DFT results

C14H16N2S4 (C2/c)
functional: r2SCAN+rVV10 shifted to the HSE06 gap
refractive index in the long-wavelength limit: 1.85
high-frequency dielectric constant: 3.43
refractive index at 589 nm: 1.90
birefringence in the long-wavelength limit: 0.150
optical anisotropy Δn (589 nm): 0.170
Abbe number: 26

CaAuScTe3 (Cmcm)
functional: r2SCAN+rVV10 shifted to the HSE06 gap
refractive index in the long-wavelength limit: 3.36
high-frequency dielectric constant: 11.3
refractive index at 589 nm: 4.31
birefringence in the long-wavelength limit: 0.158
optical anisotropy Δn (589 nm): 1.144
direct absorption onset at α = 1 μm⁻¹: 1.01 eV

RbIBr4 (C2/c)
functional: r2SCAN+rVV10 shifted to the HSE06 gap
refractive index in the long-wavelength limit: 2.29
high-frequency dielectric constant: 5.26
refractive index at 589 nm: 2.55
birefringence in the long-wavelength limit: 0.444
optical anisotropy Δn (589 nm): 0.582
Abbe number: 5.8

Na2PuSnCl8 (P2/m)
functional: r2SCAN+rVV10 shifted to the HSE06 gap
refractive index in the long-wavelength limit: 4.18
high-frequency dielectric constant: 17.5
refractive index at 589 nm: 1.95
birefringence in the long-wavelength limit: 3.999
optical anisotropy Δn (589 nm): 0.132
direct absorption onset at α = 1 μm⁻¹: 0.17 eV